Simulation summary

Calculations on monoclinic S3Ta (P2_1/m) with r2SCAN+rVV10 yield a crystallographic density D_x of 6.14 g/cm³ and a cohesion energy of 5.35 eV atom⁻¹. Measurements on S3Ta (phase not stated) find a density of 5.959 g/cm³ (x-ray).

Calculations on the (11-20) surface of AgNiO3 (R-3) with r2SCAN meta-GGA (remark: perhaps lowered by a distortion) yield a γ_surf of 0.88 J m-2.

Calculations on the (10-2) triclinic B6Be13C2Si3 surface (P1) with r2SCAN meta-GGA (remark: may be polar) yield a γ_surf of 1.88 J m-2.

Calculations on the (100) monoclinic AsTe surface (P2_1/c) with r2SCAN+rVV10 yield a γ_surf of 0.19 J m-2.

Calculations on LuIrO4 (P21/c) with r2SCAN meta-GGA yield a crystallographic density D_x of 10.23 g/cm³, an energy above the convex hull of competing phases of 51 meV per atom and a cohesion energy of 5.85 eV atom⁻¹.

Calculations on triclinic Mo6O24Zn7 (P-1) with r2SCAN+U yield a calculated band gap of 1.33 eV.

Calculations on hexagonal B8TiZr3 (P6/mmm) with r2SCAN meta-GGA yield a bulk modulus of 246 GPa.

Calculations on hexagonal Co15Ni2Pd (P-62m) with r2SCAN meta-GGA yield an atomic volume of 10.9 Å3/atom.

With r2SCAN meta-GGA, we obtain for monoclinic AlO4Ru (P2_1/c) a bulk modulus of 235 GPa.

With r2SCAN+U, we obtain for MgV3Si2O8 (Cmcm) an elastic shear modulus of 111 GPa and an E of 282 GPa.

Calculations on monoclinic O7SbTa2 (P2_1) with r2SCAN+rVV10 yield an enthalpy of formation of -2.66 eV atom⁻¹.

Calculations on orthorhombic Ni2ThZr3 (Fmm2) with r2SCAN meta-GGA yield a bulk modulus of 111 GPa.

With r2SCAN meta-GGA, we obtain for tetragonal MoTi4 (I4/m) a crystallographic density D_x of 5.66 g/cm³, an energy above the convex hull of competing phases of 28 meV per atom, a cohesion energy of 4.90 eV atom⁻¹ and a DOS at the Fermi level of 1.37 per eV per atom.

Calculations on trigonal Ba2HfIrO6 (P-3m1) with r2SCAN meta-GGA yield an atomic volume of 14.2 Å3/atom.

Calculations on tetragonal Ca3NOPm3Tl2 (P4mm) with r2SCAN+rVV10 yield an atomic volume of 23.5 Å3/atom.

Calculations on BaCr2Te4 (P-1) with r2SCAN meta-GGA yield a crystallographic density D_x of 5.58 g/cm³, an energy above the convex hull of competing phases of 70 meV per atom, a cohesion energy of 3.45 eV atom⁻¹ and a DOS at the Fermi level of 0.16 per eV per atom.